[r²SCAN] tetragonal Ba3 O7 Os1 [No. 127]: calculated electronic band gap = 0.44 eV
[HSE] Sr2SiO3Cl2 [I4/m]: calculated electronic band gap = 6.69 eV
[r²SCANh] monoclinic Ag2 Mg1 S4 Si1 [No. 7]: heat of formation = -0.82 eV atom⁻¹
[r²SCAN+rVV10] monoclinic Al1 As1 In2 Se3 [No. 8]: cell volume per atom = 27.2 Å³/atom
[r²SCAN] Ca3MoO6 [P21/c], (112) surface: specific surface energy = 1.03 J/m²
[r²SCAN] rhombohedral Gd1 Li1 Te2 [No. 166] (remark: the magnetic order is undecided): maximum magnetic moment on an individual atom = 7.02 Bohr magnetons, μ0M = 0.69 T, energetic preference for ferromagnetism over the lowest-lying alternative ordering = -1 meV per magnetic atom
[HSE] trigonal Mg1 S1 Se1 Zn1 [No. 156], temperature: 300: BTE-predicted c-direction phonon thermal conductivity κph at 300 K in HSE06 = 13.24 W m⁻¹ K⁻¹
[r²SCAN] orthorhombic C1 O5 Pr2 [No. 42]: ρ = 5.57 g/cm³, E_hull (compound itself excluded from the hull) = 32 meV atom⁻¹
[r²SCAN+rVV10] orthorhombic Se4 Sn1 Zr1 [No. 44]: incompressibility = 29 GPa
[HSE] delafossite NdCuO2, temperature: 300: BTE-predicted c-direction phonon thermal conductivity κph at 300 K in HSE06 = 21.28 W m⁻¹ K⁻¹
[phonons at Γ and the response to a field (r²SCAN)] Cu2HgSiTe3S [Cm]: total (electronic + ionic) dielectric constant passed to AMSET = 17.1, effective polar optical phonon energy = 12 meV
[Boltzmann equation in r²SCAN] Mg2NiTa2O8 [C2/c] (remark: without scattering by spins): κL,max/κL,min at 300 K (r2SCAN, BTE) = 1.36, lowest principal lattice thermal conductivity at 300 K from the phonon Boltzmann equation with r2SCAN force constants = 4.79 W m⁻¹ K⁻¹, orientation-averaged phonon thermal conductivity at 300 K from r²SCAN Boltzmann transport calculations = 5.46 W m⁻¹ K⁻¹, average lattice thermal conductivity at 300 K for a grain size of 50 nm (r2SCAN) = 3.2 W m⁻¹ K⁻¹